Simulation summary

crystal & system & theory & remark & result \\
\hline
clean amorphous HfO$_2$ & HfCl4 adsorbed on a full inhibitor layer of aniline (bound by aniline → C6H6N* + H*; 1.7 per nm²), 1.19 nm² surface unit cell & transition-state theory on ωB97M-V//r2SCAN+rVV10 & not checked against measurements; one patch of a glass that a learned potential made; with estimated vibrations & Arrhenius activation energy E$_a$,des for desorption of the intact molecule, T = 250 °C 2.64 eV; log10 k$_{des}$ (k$_{des}$ in s⁻¹) for desorption of the intact molecule at 150 °C -14.3; log10 k$_{des}$ (k$_{des}$ in s⁻¹) for desorption of the intact molecule at 250 °C -8.3; log10 k$_{des}$ (k$_{des}$ in s⁻¹) for desorption of the intact molecule at 350 °C -4.2 \\
clean tungsten (110) surface & bis(ethylbenzene)molybdenum adsorbed on a full inhibitor layer of aniline (bound by aniline → C6H6N* + ½ H2; 2.7 per nm²), 1.48 nm² surface unit cell & transition-state theory on r2SCAN+rVV10 & not checked against measurements; a structure isn't fully relaxed; with estimated vibrations & Arrhenius activation energy E$_a$,des for desorption of the intact molecule, T = 250 °C 0.87 eV; log10 of the desorption prefactor of the molecularly adsorbed species in s⁻¹ at 250 °C 18.4; log10 k$_{des}$ (k$_{des}$ in s⁻¹) for desorption of the intact molecule at 150 °C 8.0; log10 k$_{des}$ (k$_{des}$ in s⁻¹) for desorption of the intact molecule at 250 °C 10.0; log10 k$_{des}$ (k$_{des}$ in s⁻¹) for desorption of the intact molecule at 350 °C 11.4 \\
methylated amorphous SiO$_2$ with 2.8 Si-CH$_3$/nm² and 1.4 OH/nm² (model of SiOCH) & HCl adsorbed on a full inhibitor layer of acetic acid (bound by AcOH + OH* → C2H3O2* + H2O; 0.7 per nm²), 1.45 nm² surface unit cell & transition-state theory on r2SCAN+rVV10 & this method missed its lab check on layers' densities and losses; one patch of a glass that a learned potential made; the slab may have a lower form & Arrhenius activation energy E$_a$,des for desorption of the intact molecule, T = 250 °C 0.30 eV; log10 of the desorption prefactor of the molecularly adsorbed species in s⁻¹ at 250 °C 14.7; log10 k$_{des}$ (k$_{des}$ in s⁻¹) for desorption of the intact molecule at 150 °C 11.1; log10 k$_{des}$ (k$_{des}$ in s⁻¹) for desorption of the intact molecule at 250 °C 11.8; log10 k$_{des}$ (k$_{des}$ in s⁻¹) for desorption of the intact molecule at 350 °C 12.2; log10 k$_{des}$ (k$_{des}$ in s⁻¹) for desorption of the intact molecule at 450 °C 12.5 \\